Pt/Ru(0001), 260 °C, 10000 Pa by our DFT code (PBE) (remark: counted from water less hydrogen) => energy of adsorbed oxygen 1.87 eV
Na$_{2}$CdS$_{2}$ [P-3m1] by r2SCAN meta-GGA => atomic volume 21.2 Å³/atom
NpAl$_{2}$ [Fd-3m] by r2SCAN meta-GGA => mass per unit volume 7.97 g/cc, E$_{compound}$ − E$_{competing}$ phases -95 meV/atom, atomization energy per atom 4.29 eV per atom, density of states at the Fermi level 0.56 per eV per atom; vs experiment: density = 8.189 g/cm³ (X-ray density)
Ge: germanium with 4 O and 1 Sn added, and 1 Ge removed, structure 14b71f by our DFT code (PBEsol) => energy referenced to the starting point -1.75 eV
Si co-doped with Ga (10^20 cm⁻³) and P (10^18.8 cm⁻³) and grown at 1200 °C by VASP (PBEsol with hybrid band edges) => log10 of the free hole concentration p in cm⁻³ 19.97, base-10 logarithm of the equilibrium solubility in cm⁻³ 20.06, μ − μ$_{sat}$ -0.0379 eV
BiInGeO$_{6}$ [P312] by r2SCAN+rVV10 => magnetic moment 0.00 μ_B/atom
LiYPd$_{2}$ [Fm-3m], (331) face by r2SCAN meta-GGA => surface energy σ 1.10 J m-2
ATO-type SiO2 at 315 K and 4 bar by PBE-D3(BJ) => framework energy above the quartz analogue 8.5 kJ/mol per T
ZrIr$_{3}$B$_{4}$ [P6$_{3}$/m] by DFT (PBEsol) => atomic volume 10.8 Å³/atom
KSiHS [Pnma], (001) surface by r2SCAN+rVV10 => ionisation energy 3.77 eV
Li4PbS4 [I-42m] by r2SCAN+rVV10 => mass per unit volume 3.09 g/cc, E$_{compound}$ − E$_{competing}$ phases 232 meV/atom, atomization energy per atom 3.36 eV per atom
AcRh2Si2 [I4/mmm] by r2SCAN meta-GGA => mass per unit volume 8.58 g/cc, atomization energy per atom 5.79 eV per atom, density of states at the Fermi level 0.466 per eV per atom
BaMg$_{2}$I$_{6}$ [P-31m] by r2SCAN meta-GGA => ion-clamped dielectric constant (r²SCAN) 3.61
TiN: the TiN(001) surface with 1 Al and 2 H added, structure 0d10fc by our DFT code (PBEsol) => energy referenced to the starting point -0.02 eV
TiMoN$_{2}$ [R-3m], (10-14) face by r2SCAN+rVV10 => surface energy σ 1.35 J m-2
YRh [Cmcm] by DFT (PBE) => formation energy per atom -0.78 eV per atom; vs experiment: YRh (Pm-3m): formation enthalpy = -152 kJ/mol, or -0.789 eV/atom (298 K, high temperature calorimetry)